crystal, symmetry, system, functional, remark, result
α-Al2O3, R-3c, "Cl on O's site next to Zn on Al's site, charge 0, atom: Al with 5 O at 1.78 to 2.01 Å and 1 Cl at 2.13 Å, 2.1 Å from the defect", HSE06 ΔSCF on r2SCAN geometries, "such values missed their lab check, which had only other elements", change in aluminum 2p binding energy from its perfect-crystal value 0.03 eV
Al2O3/Si(001), -, Al atom (bonded to 5 O at 1.82 to 1.92 Å; 1.9 Å from the defect's centre; 4.9 Å into the amorphous Al2O3 from the interface) at an O vacancy (charge +2; 4.3 Å into the amorphous Al2O3 from the interface) in a stack, r2SCAN ΔSCF on HSE06 geometries, atoms' shifts narrowly missed their lab check; one small model of the interface; includes a wider rearrangement of the stack; an unsure alignment; the frozen core made Al's shifts 12% off in test molecules, core-level shift (CLS) of Al 2p from its mean binding energy inside the pristine (defect-free) amorphous Al2O3 0.35 eV
4H-SiC(0001) with an overlayer of Al2O3, -, Al atom (bonded to 5 O at 1.82 to 2.01 Å; 1.7 Å from the defect's centre; 1.9 Å into the amorphous Al2O3 from the interface at the C face (000-1) of 4H-SiC) at an O vacancy (charge +2; 2.1 Å into the amorphous Al2O3 from the interface at the C face (000-1) of 4H-SiC) in a stack, r2SCAN ΔSCF on HSE06 geometries, atoms' shifts narrowly missed their lab check; one small model of the interface; includes a wider rearrangement of the stack; the frozen core made Al's shifts 12% off in test molecules, change in the same atom's Al 2p binding energy on introducing the defect 1.30 eV
bilayer of a-HfO2 on top of a-Al2O3, -, Al atom (bonded to 5 O at 1.84 to 1.93 Å; 4.0 Å from the defect's centre; 5.0 Å into the amorphous Al2O3 from the other interface) at interstitial H (charge +1; 4.9 Å into the amorphous Al2O3 from the interface) in a stack, PBEsol ΔSCF on HSE06 geometries, atoms' shifts narrowly missed their lab check; one small model of the interface; the frozen core made Al's shifts 12% off in test molecules, "core-level shift (CLS) of Al 2p from its mean binding energy inside the pristine (defect-free) amorphous Al2O3 0.51 eV; aluminum 2p chemical shift excluding final-state screening, referred to the average photoemission line inside the amorphous Al2O3 film without the defect 0.56 eV; core-hole relaxation contribution to the Al 2p chemical shift vs. the defect-free a-Al2O3 interior average -0.05 eV"
wurtzite AlN, P63mc, "Zn_Al–V_N pair, charge -2, atom: Al with 3 N at 1.90 to 1.94 Å and 1 Zn at 2.62 Å, 1.9 Å from the defect", HSE06 ΔSCF on r2SCAN geometries, "such values missed their lab check, which had only other elements", change in aluminum 2p binding energy from its perfect-crystal value -1.80 eV
bilayer of a-Al2O3 on top of a-InGaZnO4, -, Al atom (bonded to 4 O at 1.76 to 1.86 Å and 1 F at 1.91 Å; bonded to the added F; 0.2 Å into the amorphous InGaZnO4 from the interface) at an O vacancy with added F (charge +1; 0.7 Å into the amorphous Al2O3 from the interface) in a stack, HSE06 ΔSCF, atoms' shifts narrowly missed their lab check; one small model of the interface; includes a wider rearrangement of the stack; the frozen core made Al's shifts 12% off in test molecules, change in the same atom's Al 2p binding energy on introducing the defect 0.62 eV
hexagonal La2O3, P-3m1, "Al_La–Zr_La pair, charge -1, atom: Al with 4 O at 1.77 to 1.83 Å, 1 Zr at 3.17 Å and 2 La at 3.23 Å, part of the defect", r2SCAN ΔSCF, "such values missed their lab check, which had only other elements", "Al 2p core-level binding energy shift relative to substitutional Al on the La site in charge state 0 -0.24 eV; initial-state term of ΔEB(Al 2p) (reference: Al on the La site, defect charge 0) -0.13 eV; final-state component of the Al 2p CLS (vs. Al_La with q = 0) -0.11 eV"
amorphous Al2O3 on amorphous InGa3Zn2O8, -, Al atom (bonded to 4 O at 1.73 to 1.80 Å; 3.3 Å from the defect's centre; 2.2 Å into the amorphous Al2O3 from the interface) at an O vacancy (charge 0; 1.2 Å into the amorphous Al2O3 from the interface) in a stack, r2SCAN ΔSCF on HSE06 geometries, atoms' shifts narrowly missed their lab check; one small model of the interface; includes a wider rearrangement of the stack; atoms move off their sites; the frozen core made Al's shifts 12% off in test molecules, change in the same atom's Al 2p binding energy on introducing the defect 0.47 eV